First-principles data

Within hybrid DFT (HSE06), the Ca–vacancy complex (Ca(Zr)–V(O)) in monoclinic ZrO2 (P21/c) (charge +1, spin 1/2, on the O site with 3 Zr at a mean 2.09 Å, about C1 symmetry, nucleus: Zr with 7 O at 2.05 to 2.25 Å, 2.25 Å from the atom with the most spin) (remark: this charge is never the stable one; the isotropic part is numerically unsure by about 3 MHz; the isotropic part lacks core polarization) is found to have an isotropic ⁹¹Zr hyperfine coupling a of 9.93 MHz.